DFT results

With r²SCAN shifted to the HSE06 gap, we obtain for 57R-silicon carbide in R3m, rhombohedral an ordinary refractive index at 589 nm of 2.56 and a refractive index at 589 nm for light polarized along c of 2.60. Measurements on SiC (6H, P63mc) find a refractive index of 2.68 (at 620 nm, along c, 293 K). Measurements on SiC (moissanite, hexagonal, Z = 6, P63mc) find a refractive index of 2.654 (at 589 nm, in the basal plane).

Calculations on the copper cadmium gallium sulfide CuCd2GaS4 in Cm, monoclinic with r²SCAN shifted to the HSE06 gap yield a n (E ∥ b, λ = 589 nm) of 2.39, a refractive index at 589 nm for light polarized at 15° to a of 2.57 and a n at 589 nm along the indicatrix axis 12° from the crystallographic c axis of 2.67.

Calculations on the potassium actinium plutonium oxide K3Ac2PuO6 in C2/m, monoclinic with r²SCAN shifted to the HSE06 gap yield a refractive index at 589 nm for light polarized nearly perpendicular to the ab plane of 1.84, a principal refractive index at 589 nm (6° from b) of 1.97 and a refractive index at 589 nm for light polarized at 8° to a of 1.99.

Calculations on α-lithium nitridovanadate with r²SCAN shifted to the HSE06 gap yield an ordinary refractive index at 589 nm of 2.30 and a refractive index at 589 nm for light polarized along c of 2.25.

Calculations on HgAgBr2Cl in P2_1/m, monoclinic with r²SCAN+rVV10 shifted to the HSE06 gap yield a n at 589 nm along the indicatrix axis 12° from the crystallographic c axis of 2.07, a n (E ∥ b, λ = 589 nm) of 2.13 and a refractive index at 589 nm for light polarized at 34° to a of 2.68.

With r²SCAN+rVV10 shifted to the HSE06 gap, we obtain for C8H6N2O4 in C222_1, orthorhombic a refractive index along the a axis at 589 nm of 1.73, a n (E ∥ b, λ = 589 nm) of 2.40 and a refractive index at 589 nm for light polarized along c of 1.79.

Calculations on Bi2Te2S in R3m with r²SCAN+rVV10 shifted to the HSE06 gap yield an ordinary refractive index at 589 nm of 6.68 and a refractive index at 589 nm for light polarized along c of 6.06.

With r²SCAN+rVV10 shifted to the HSE06 gap, we obtain for C19H14O4 in P-1 a principal refractive index at 589 nm (58° from b) of 1.61, a principal refractive index at 589 nm (34° from b) of 1.97 and a n at 589 nm along the indicatrix axis 41° from the crystallographic c axis of 1.99.

Calculations on the cesium copper scandium selenide CsCu2Sc3Se6 in C2/m, monoclinic with r²SCAN shifted to the HSE06 gap yield a refractive index nearly perpendicular to (100) at a wavelength of 589 nm of 3.16, a n at 589 nm along the indicatrix axis 4° from the crystallographic c axis of 3.30 and a n (E ∥ b, λ = 589 nm) of 3.44.

With r²SCAN+U shifted to the HSE06 gap, we obtain for the aluminum tungsten oxide AlWO4 in P2_1/c, monoclinic a n at 589 nm along the indicatrix axis 16° from the crystallographic c axis of 2.27, a n (E ∥ b, λ = 589 nm) of 2.38 and a refractive index at 589 nm for light polarized at 39° to a of 2.60.

With r²SCAN+U shifted to the HSE06 gap, we obtain for the calcium nickel tantalum oxide Ca2NiTa2O8 in C2/c, monoclinic a refractive index at 589 nm for light polarized at 18° to a of 2.03, a n (E ∥ b, λ = 589 nm) of 2.06 and a n at 589 nm along the indicatrix axis 20° from the crystallographic c axis of 2.07.

Calculations on the thallium strontium actinium sulfide TlSr2AcS4 in P2/m, monoclinic with r²SCAN+rVV10 shifted to the HSE06 gap yield a n (E ∥ b, λ = 589 nm) of 2.43, a n at 589 nm along the indicatrix axis 54° from the crystallographic c axis of 2.44 and a refractive index at 589 nm for light polarized at 36° to a of 2.46.

Calculations on the lithium samarium arsenide Li3SmAs2 in P-3m1, trigonal with r²SCAN shifted to the HSE06 gap yield an ordinary refractive index at 589 nm of 4.10 and a refractive index at 589 nm for light polarized along c of 3.34.

With r²SCAN shifted to the HSE06 gap+SOC, we obtain for K2U3O14Te2 in P-1, triclinic a n at 589 nm along the indicatrix axis 10° from the crystallographic c axis of 1.87, a refractive index at 589 nm for light polarized at 44° to a of 1.96 and a principal refractive index at 589 nm (31° from b) of 2.00.

With r²SCAN+rVV10 shifted to the HSE06 gap, we obtain for ordered SnTe0.5Se1.5 in Pm, monoclinic a refractive index along the a axis at 589 nm of 3.67, a n (E ∥ b, λ = 589 nm) of 3.75 and a refractive index at 589 nm for light polarized along c of 3.79.

Calculations on the thallium cerium uranium oxide Tl2CeU3O12 in R-3m, rhombohedral with r²SCAN shifted to the HSE06 gap+SOC yield an ordinary refractive index at 589 nm of 2.11 and a refractive index at 589 nm for light polarized along c of 2.16.

Calculations on TiAgTeO6 in C2/c, monoclinic with r²SCAN shifted to the HSE06 gap yield a n (E ∥ b, λ = 589 nm) of 2.64, a refractive index at 589 nm for light polarized at 44° to a of 2.76 and a n at 589 nm along the indicatrix axis 46° from the crystallographic c axis of 4.00.

Calculations on ZrRb2Br2Cl4 in I4/mmm, tetragonal with r²SCAN+rVV10 shifted to the HSE06 gap yield an ordinary refractive index at 589 nm of 1.85 and a refractive index at 589 nm for light polarized along c of 1.91.

Calculations on rubidium hexatitanate (Rb2Ti6O13) in C2/m, monoclinic with r²SCAN shifted to the HSE06 gap yield a refractive index nearly perpendicular to (100) at a wavelength of 589 nm of 2.14, a n (E ∥ b, λ = 589 nm) of 2.14 and a n at 589 nm along the indicatrix axis 5° from the crystallographic c axis of 2.25.

With r²SCAN+rVV10 shifted to the HSE06 gap, we obtain for Na2Al2Te3S in C2 a refractive index along the a axis at 589 nm of 2.37, a n (E ∥ b, λ = 589 nm) of 2.48 and a RI (λ = 589 nm, ⊥ ab plane) of 2.51.

Calculations on SrAu2(SO4)4 in Fddd with r²SCAN shifted to the HSE06 gap yield a refractive index along the a axis at 589 nm of 1.89, a n (E ∥ b, λ = 589 nm) of 1.95 and a refractive index at 589 nm for light polarized along c of 1.63.

Calculations on SrLaFeSnO6 in Pc with r²SCAN+U shifted to the HSE06 gap yield a RI (λ = 589 nm, ⊥ ab plane) of 2.11, a n (E ∥ b, λ = 589 nm) of 2.13 and a refractive index along the a axis at 589 nm of 2.13.

With r²SCAN shifted to the HSE06 gap, we obtain for the mercury cadmium fluoride Hg2CdF6 in P4_2/mnm, tetragonal an ordinary refractive index at 589 nm of 1.67 and a refractive index at 589 nm for light polarized along c of 1.69.

Calculations on IrAsCl2 in P3m1, trigonal with r²SCAN+rVV10 shifted to the HSE06 gap yield an ordinary refractive index at 589 nm of 2.79 and a refractive index at 589 nm for light polarized along c of 2.57.

Calculations on the thallium silver plutonium bromide TlAgPuBr6 in P-31c, trigonal with r²SCAN+rVV10 shifted to the HSE06 gap yield an ordinary refractive index at 589 nm of 2.08 and a refractive index at 589 nm for light polarized along c of 2.14.

With r²SCAN shifted to the HSE06 gap, we obtain for PdLaSbO6 in P312, trigonal an ordinary refractive index at 589 nm of 2.29 and a refractive index at 589 nm for light polarized along c of 2.15.

With r²SCAN+rVV10 shifted to the HSE06 gap, we obtain for Pb(XeF2)3(PF6)2 in C2/m a n (E ∥ b, λ = 589 nm) of 1.60, a n at 589 nm along the indicatrix axis 25° from the crystallographic c axis of 1.60 and a refractive index at 589 nm for light polarized at 15° to a of 1.73.

With r²SCAN+rVV10 shifted to the HSE06 gap, we obtain for the thallium silver scandium chloride Tl2AgScCl6 in R-3, rhombohedral an ordinary refractive index at 589 nm of 2.02 and a refractive index at 589 nm for light polarized along c of 1.99.

Calculations on Cs2PbCdO4 in I-4 with r²SCAN shifted to the HSE06 gap yield an ordinary refractive index at 589 nm of 2.14 and a refractive index at 589 nm for light polarized along c of 2.13.

With r²SCAN+U+rVV10 shifted to the HSE06 gap, we obtain for the rubidium iron gold bromide RbFe2AuBr8 in P-1, triclinic a n at 589 nm along the indicatrix axis 38° from the crystallographic c axis of 2.16, a principal refractive index at 589 nm (52° from b) of 2.18 and a refractive index at 589 nm for light polarized at 15° to a of 2.34.

Calculations on CsNbSe3 in Cmc21 with r²SCAN+rVV10 shifted to the HSE06 gap yield a refractive index along the a axis at 589 nm of 3.22, a n (E ∥ b, λ = 589 nm) of 3.03 and a refractive index at 589 nm for light polarized along c of 4.16.

Calculations on the titanium oxide Ti7O13 in P-1, triclinic with r²SCAN+U shifted to the HSE06 gap yield a n at 589 nm along the indicatrix axis 49° from the crystallographic c axis of 1.64, a principal refractive index at 589 nm (19° from b) of 2.23 and a n at 589 nm along the indicatrix axis 42° from the crystallographic c axis of 2.46.